- reaction Ni(acac)2* → Ni(acac)* + acac* on Al/Ni-terminated NiAl(110) precovered with 7.3 CH3 per nm², 1.64 nm² cell, acac: acetylacetonate: RPBE//rev-vdW-DF2 (remark: the layer rearranges into a higher form than its reference, and a lower one may exist; getting through the layer probably has a higher barrier; DFT didn't follow the whole path; it binds differently on the clean surface; the clean surface's value is doubtful) ΔΔE_TS (covered − clean, each vs. gas phase) 2.08 eV
- the reaction CH3OH* → CH3* + OH* on Ru(10-15) precovered with 1.8 (Cp) per nm², 1.69 nm² cell: r2SCAN+rVV10//rev-vdW-DF2 (remark: the same calculation in rev-vdW-DF2 missed its lab check on clean surfaces' barriers; the clean surface was searched harder than the layer; the clean surface's cell may differ in width) ΔΔE_TS (covered − clean, each vs. gas phase) 0.53 eV
- reaction Rh(cod)(Cp)* → Rh(Cp)* + cod* on Rh(211) precovered with 1.1 (Cp) per nm², 1.78 nm² cell, cod: 1,5-cyclooctadiene: r2SCAN+rVV10//rev-vdW-DF2 (remark: the same calculation in rev-vdW-DF2 missed its lab check on clean surfaces' barriers; DFT didn't follow the whole path; the slab's lower magnetic state isn't used; the clean surface's value is doubtful) ΔΔE_TS (covered − clean, each vs. gas phase) 0.65 eV
- reaction Mo(CH2CHCH2)Cp(CO)2* → MoCp(CO)2* + CH2CHCH2* on Mo(321) precovered with 10.8 NH per nm², supercell area of 1.67 nm²: r2SCAN+rVV10//rev-vdW-DF2 (remark: the same calculation in rev-vdW-DF2 missed its lab check on clean surfaces' barriers; the clean surface was searched harder than the layer; only an estimate, as no saddle converged; it binds differently on the clean surface; the clean surface's value is doubtful) ΔΔE_TS (covered − clean, each vs. gas phase) 6.14 eV
- reaction Ir(MeCp)(cod)* → Ir(cyclo[C(CH2)CHCHCHCH])(cod)* + H* on Ir(111) precovered with 7.4 O per nm², 1.61 nm² cell, cod: 1,5-cyclooctadiene: optB88-vdW//rev-vdW-DF2 (remark: the same calculation in rev-vdW-DF2 missed its lab check on clean surfaces' barriers; it binds differently on the clean surface) ΔΔE_TS (covered − clean, each vs. gas phase) 0.40 eV
- reaction Al(N(CH$_{3}$)$_{2}$)3* → Al(N(CH$_{3}$)$_{2}$)2* + N(CH$_{3}$)$_{2}$* on Al-terminated RuAl(100) precovered with 11.2 F per nm², supercell area of 1.61 nm²: RPBE//rev-vdW-DF2 (remark: the barrier may be too high, as the path starts above the reactants' lowest state; the layer rearranges into a higher form than its reference, and a lower one may exist; the search may have missed a lower arrangement of the layer; it binds differently on the clean surface) ΔΔE_TS (covered − clean, each vs. gas phase) 0.26 eV
- the reaction SiH3CH3* → CH3* + SiH3* on Co/Si-terminated CoSi(100) precovered with 4.3 PF3 per nm², 1.17 nm² cell: RPBE//rev-vdW-DF2 (remark: the clean surface's value is doubtful) ΔΔE_TS (covered − clean, each vs. gas phase) 1.18 eV